[MS-B86bl] Ag4CuCo3 in No. 156 (remark: doubtful: it includes the strain energy of another functional's geometry): E_form = 0.23 eV atom⁻¹
[SevenNet-l3i5 (machine-learned potential)] Hg4Mg2SSe5 in No. 156, -1% biaxial strain in the (0001) plane: energy difference ΔE with respect to the unstrained lattice = 1.345 meV atom⁻¹, average in-plane normal stress (+ tensile, − compressive) = -0.749 GPa
[MS1] Ce2STeH2 in P-3m1: atomic volume = 19.1 A^3/atom
[SOGGA] stannite-type CoCu2GeSe4 (remark: not the ground state): magnetic moment per atom = 0.29 μ_B/atom
[PET-OMat-S (machine-learned potential)] Rh4MnNb5 in No. 123 (remark: doubtful: the cell is unstable against strain in DFT): c44 = 45.28 GPa, Poisson's ratio (Voigt–Reuss–Hill average) = 0.388, polycrystalline longitudinal elastic wave velocity v_l = 5.313 km s⁻¹, transverse sound velocity v_t of the polycrystalline aggregate = 2.276 km s⁻¹, elastic-constant Debye temperature T_D = 305.4 K
[HSE06+D3(BJ)] C5H5ClIAs in P21/m, at 2 GPa: computed smallest direct gap = 3.043 eV
[TM] Mg10N4SeS3 in P1: direction-averaged hole mass m_h (harmonic mean) = 0.449 m0
[r²SCAN+D3(BJ)] SnTa2S4Se2 in No. 156, +2.4% biaxial strain in the (0001) plane: N(E) within ~0.2 eV of E_F = 0.683 states/eV per atom, energy difference ΔE with respect to the unstrained lattice = 16.25 meV atom⁻¹, average in-plane normal stress (+ tensile, − compressive) = 4.874 GPa
[DFT (PBEsol)] WHfO5 in No. 12, Cm order with 86% unlike pairs: energy relative to the Pm ordering = -76.49 meV atom⁻¹
[DFT (PBEsol)] ZnAl2Te4 in P-42m: computed smallest direct gap = 1.470 eV
[DFT (r2SCAN)] BiAgCa2Se4 in No. 10: atomic volume = 25.9 A^3/atom
[DFT (r2SCAN)] InTiBr6 in No. 148: atomic volume = 28.7 A^3/atom
[r²SCAN-L] B7NP6 in No. 119: direction-averaged hole mass m_h (harmonic mean) = 0.317 m0
[PET-OMat-S (machine-learned potential)] Na2CuSbS4 in Amm2: atomic volume = 25.9 A^3/atom
[DFT (r2SCAN)] Zn3MgSr4 in No. 141: N(E) within ~0.4 eV of E_F = 0.744 states/eV per atom, energy relative to the P4/mmm ordering = -3.030 meV atom⁻¹
[DFT (PBEsol)] Al2MnGe in No. 63, spins ferromagnetic: a-axis length = 3.819 angstrom, length of lattice vector b = 7.634 angstrom, c = 7.872 angstrom, D_calc = 5.254 g/cm³, mean nearest-neighbour distance = 2.475 angstrom